Relaxed structures from a DFT study of Be on Ti's site in TiN (Fm-3m)

They can include metastable forms and reference structures, such as a clean host or a free molecule. Learned potentials proposed many of the starting structures, and made any amorphous part.

A periodic cell (BeN64Ti63), relaxed in PBEsol:
128
Lattice="0 8.4076 8.4076 8.4076 0 8.4076 8.4076 8.4076 0" pbc="T T T"
Ti 2.116 2.117 0.015
Ti 6.335 6.341 0.014
N 2.1 2.104 2.104
N 4.202 4.205 2.101
Ti 6.31 4.216 2.097
N 6.302 6.305 2.103
Ti 8.391 6.339 2.068
Ti 6.338 8.395 2.07
N 8.405 8.408 2.108
Ti 10.47 8.395 2.096
Ti 8.392 10.477 2.094
Ti 2.097 2.099 4.189
N 4.199 2.1 4.206
N 2.096 4.203 4.206
Ti 4.19 4.194 4.215
N 6.304 4.205 4.203
N 4.202 6.308 4.203
Ti 6.308 6.313 4.193
N 8.404 6.312 4.199
Ti 10.501 6.311 4.189
N 6.309 8.408 4.199
Ti 8.416 8.419 4.247
N 10.501 8.408 4.202
Ti 12.6 8.417 4.213
N 8.404 10.505 4.202
Ti 8.414 12.604 4.213
Ti 4.216 2.101 6.31
N 6.301 2.104 6.305
Ti 8.39 2.119 6.291
Ti 2.095 4.219 6.308
N 4.199 4.203 6.309
Ti 6.303 4.214 6.309
N 8.405 4.204 6.31
Ti 10.508 4.218 6.302
N 2.1 6.305 6.305
Ti 4.21 6.305 6.311
N 6.299 6.303 6.306
Ti 8.392 6.292 6.314
N 10.508 6.305 6.304
Ti 12.623 6.309 6.314
Ti 2.113 8.394 6.289
N 4.2 8.409 6.31
Ti 6.291 8.396 6.312
N 8.399 8.402 6.32
Ti 10.506 8.396 6.304
N 12.61 8.408 6.311
Ti 14.719 8.395 6.34
Ti 4.215 10.514 6.304
N 6.302 10.512 6.304
Ti 8.392 10.513 6.306
N 10.508 10.512 6.304
N 8.404 12.614 6.311
Ti 8.392 14.72 6.342
N 8.419 2.01 8.394
N 6.31 4.19 8.407
Ti 8.417 4.193 8.395
N 10.502 4.204 8.407
N 4.187 6.314 8.407
Ti 6.297 6.303 8.421
N 8.399 6.306 8.414
Ti 10.501 6.295 8.421
N 12.614 6.312 8.408
N 2.006 8.422 8.394
Ti 4.189 8.421 8.396
N 6.302 8.403 8.414
Ti 8.418 8.422 8.395
N 10.492 8.402 8.414
Ti 12.566 8.419 8.397
N 14.704 8.408 8.408
N 4.2 10.506 8.407
Ti 6.288 10.502 8.421
N 8.399 10.496 8.414
Ti 10.509 10.51 8.42
N 12.611 10.505 8.408
Ti 14.716 10.474 8.421
N 6.309 12.617 8.409
Ti 8.416 12.57 8.397
N 10.501 12.614 8.408
Ti 12.6 12.604 8.399
N 8.405 14.708 8.408
Ti 10.473 14.722 8.421
Ti 6.309 4.213 10.506
N 8.405 4.19 10.503
Ti 10.501 4.214 10.511
Ti 4.21 6.31 10.504
N 6.298 6.302 10.514
Ti 8.391 6.3 10.513
N 10.507 6.303 10.513
Ti 12.62 6.311 10.503
N 4.187 8.409 10.502
Ti 6.299 8.395 10.516
N 8.399 8.402 10.511
Ti 10.499 8.396 10.524
N 12.613 8.408 10.504
Ti 4.211 10.507 10.509
N 6.299 10.51 10.513
Ti 8.392 10.505 10.522
N 10.508 10.512 10.511
Ti 12.623 10.504 10.506
N 14.711 10.508 10.509
N 8.404 12.617 10.504
Ti 10.498 12.627 10.508
N 12.607 12.611 10.507
N 10.504 14.714 10.509
Ti 6.307 6.312 12.603
N 8.405 6.314 12.626
Ti 10.504 6.307 12.602
N 6.31 8.409 12.626
Ti 8.417 8.42 12.623
N 10.502 8.409 12.612
Ti 12.597 8.417 12.623
Ti 6.301 10.505 12.602
N 8.405 10.506 12.612
Ti 10.51 10.512 12.598
N 12.611 10.509 12.61
Ti 14.713 10.502 12.597
Ti 8.414 12.6 12.624
N 10.505 12.614 12.61
Ti 12.599 12.603 12.621
N 14.713 12.611 12.613
N 12.607 14.717 12.613
N 10.514 10.517 14.707
N 12.611 12.614 14.715
Ti 14.715 12.627 14.72
N 14.711 14.714 14.716
N 8.419 8.422 14.806
Be 8.669 8.673 16.551
Ti 12.597 12.6 16.807
